At the r2SCAN level, scheelite-type ZrSiO<sub>4</sub> shows a bulk modulus K of 246 GPa. In the lab, ZrSiO4 (zircon, I41/amd) shows a bulk modulus of 227 GPa (single crystal, linear P-V fit, static compression XRD).
At the r2SCAN+rVV10 level, GeSiAs2 (R3m) shows a bulk modulus K of 38 GPa.
At the r2SCAN+rVV10 level, Ag<sub>3</sub>PS<sub>4</sub> (Pmn2<sub>1</sub>, No. 31) shows a bulk modulus K of 54 GPa.
At the r2SCAN level, W<sub>6</sub>VO<sub>12</sub> (R-3, No. 148) shows a bulk modulus K of 124 GPa.
At the r2SCAN level, MnPtGe (F-43m) shows a bulk modulus K of 125 GPa.
According to PBEsol, AlSr<sub>2</sub>LiSi<sub>2</sub> (Ibam, No. 72) has a bulk modulus K of 45 GPa.
At the r2SCAN+rVV10 level, CsScSe<sub>2</sub>O<sub>6</sub> (Pnma, No. 62) shows a bulk modulus K of 36 GPa.
At the r2SCAN level, Cu<sub>4</sub>NiY (P-6m2, No. 187) shows a bulk modulus K of 133 GPa.
At the r2SCAN+U level, Mo<sub>3</sub>MgBaO<sub>8</sub> (P6<sub>3</sub>mc, No. 186) shows a bulk modulus K of 94 GPa.
According to r2SCAN+rVV10, Mo<sub>2</sub>Se<sub>3</sub>S (P-6m2, No. 187) has a bulk modulus K of 52 GPa.
According to r2SCAN, Ti<sub>5</sub>C<sub>4</sub>H (C2/m, No. 12) has a bulk modulus K of 216 GPa.
At the r2SCAN level, Gd3Y5O12 (P1) shows a bulk modulus K of 146 GPa.
According to PBEsol, Nb<sub>2</sub>MgN<sub>3</sub> (P6<sub>3</sub>/mcm, No. 193) has a bulk modulus K of 279 GPa.
According to r2SCAN, Th<sub>2</sub>KSi<sub>6</sub>N<sub>11</sub> (P4bm, No. 100) has a bulk modulus K of 152 GPa.
According to r2SCAN, RuSnYO<sub>6</sub> (Pna2<sub>1</sub>, No. 33) has a bulk modulus K of 181 GPa.
According to r2SCAN, CaSiTeO<sub>6</sub> (P-31c, No. 163) has a bulk modulus K of 130 GPa.